{"compound": "free-standing (-111) slab of monoclinic (P21/c) Hf0.5Zr0.5O2 with 5 cation layers", "system": "interleaved Hf and Zr planes, top and bottom surfaces each with 4 H2O adsorbed per 44 Å² cell", "method": "one-shot HSE06 on r²SCAN+rVV10 orbitals and geometries", "remark": "this method missed its lab check; some molecules are loosely bound and turn easily; sensitive to the arrangement of H; the k-mesh can miss a band edge", "IP (bulk VBM, higher-vacuum-level side) [eV]": 6.31, "ionisation potential from the bulk valence band maximum at the lower-vacuum-level face [eV]": 6.28}
{"compound": "free-standing (110) slab of tetragonal (P42/nmc) ZrO2 with 8 cation layers", "system": "Miller indices refer to a 3.6 × 3.6 × 5.2 Å cell, 2 O per 26 Å² cell on each surface replaced by 2 F each", "method": "r²SCAN+rVV10", "remark": "the same calculation in HSE06 missed its lab check; it may have no barrier to the lower form; only metastable; the k-mesh can miss a band edge", "IE from the bulk valence band edge (two-face mean) [eV]": 8.21}
{"compound": "freestanding (011)-oriented HfO2 thin film 8 cation layers thick, cut from the ferroelectric orthorhombic Pca2_1 phase", "system": "P along c, 1 Cl⁻ added to the P+ surface and 1 H⁺ to the P− surface per 37 Å²", "method": "one-shot HSE06 on r²SCAN+rVV10 orbitals and geometries", "remark": "this method missed its lab check; sensitive to the arrangement of H; the k-mesh can miss a band edge", "bulk-referenced ionization potential of the positively polarized surface [eV]": 9.65, "bulk-based ionization potential (IP) of the negative polar face [eV]": 6.93}